Calculated properties

Crystal, Space group, Case, Method, Remark, Result
CuZnRhO4, Imma, "Cd at the Zn position (Cd_Zn), 1 in every 4 substituted", optPBE-vdW, -, substitution energy 0.8 eV
Mg3TiRh4, R-3m, "(11-20)-oriented surface, slab thickness = 6.5 Å", r2SCAN, -, surface energy 1.8 J/m2
LaRh2Zn5, Immm, "(010)-oriented surface, slab thickness = 3.7 Å", PBEsol+DMFT, -, largest lasting moment of a d shell in the paramagnet 0.021 μB; largest instantaneous moment of a d shell 1.003 μB; mass enhancement of the quasiparticles 1.024
Cd4HgS3Se2, Cm, -, HSE06, -, calculated widest gap near the Fermi level 1.258 eV; calculated gap between filled and empty levels 1.258 eV
CaPdMnGe2, I-4m2, -, PBEsol, -, bulk modulus 85 GPa
Al2PAs, C222, "Sb substituting for As (site 2 of 2), 1 in 18", HSE06, -, calculated widest gap near the Fermi level 2.058 eV; calculated gap between filled and empty levels 2.058 eV
Mg2CdZnSe4, I-42m, -, MACE-MPA-0 (machine-learned potential), -, formation energy -1.0 eV/atom
InAl5N5As, P3m1, "neutral N vacancy (site 2 of 5), 36-atom cell, from the pure elements", PBEsol, -, formation energy 5.6 eV
Hf3Zr2SSe9, P3m1, "neutral Zr-on-Hf antisite (Zr_Hf) (site 1 of 3), vs. pure elements, 45 atoms/cell", optB88-vdW, doubtful: it includes the strain energy of another functional's geometry, formation energy 0.0 eV
YAuSi, P-6m2, "(11-20) surface, 6.4 Å film", MS1, -, density of states within about 0.2 eV of the Fermi level 0.529 states/eV per atom
Na3Sr3P2Sb, P-62m, -, PBEsol+D3, doubtful: it includes the strain energy of another functional's geometry, formation energy -0.9 eV/atom
Cd2ZnS2Te, Cm, "(010)-oriented surface, slab thickness = 6.2 Å", PBEsol, -, surface energy 0.4 J/m2
A15 V3Pd, Pm-3n, "Mo substituting for V, 8.33% Mo", PBEsol, -, density of states within about 0.4 eV of the Fermi level 1.314 states/eV per atom
VTe4, P4/mcc, "(100)-oriented surface, slab thickness = 12.7 Å", PBEsol, -, mean distance to the nearest neighbour 2.784 Å; distance between the film's outermost nuclei 10.51 Å; shortest distance between two atoms 2.764 Å
HfRuNiSi2, I-4m2, -, r2SCAN, -, formation energy -0.8 eV/atom
La3Ni2O6 (La326), I4/mmm, -, r2SCAN, -, density of states within about 0.4 eV of the Fermi level 0.194 states/eV per atom
Cd2HgZnTe4, R3m, "As at the Te position (As_Te) (next to 1 Cd and 3 Hg), 1 in every 16 substituted", r2SCAN+D3(BJ)-ATM, -, calculated widest gap near the Fermi level 0.627 eV; calculated gap between filled and empty levels 0.000 eV
Ca4PtAu, P4/mmm, "(101) surface, 4.0 Å film", HSE06, -, work function 2.6 eV
TiV2, Fd-3m, -, WC, -, density of states within about 0.4 eV of the Fermi level 2.260 states/eV per atom
Cu2Sn2AsP2Sb, C2, -, vdW-DF2, -, calculated band gap 0.0 eV
TiSTe, P2/m, "sheet, 4 layers", r2SCAN+D3(BJ), -, density of states within about 0.2 eV of the Fermi level 0.264 states/eV per atom
BaY4In5, P4/mmm, -, WC, doubtful, density of states within about 0.2 eV of the Fermi level 0.579 states/eV per atom
Pt7Ag5, Pmm2, "neutral Pt-on-Ag antisite (Pt_Ag) (next to 5 Ag and 7 Pt), simulation box of 36 atoms", HSE06, -, density of states within about 0.4 eV of the Fermi level 0.546 states/eV per atom
Hf2Ru, P4/mmm, "(110)-oriented surface, slab thickness = 6.8 Å", r2SCAN, -, surface energy 2.1 J/m2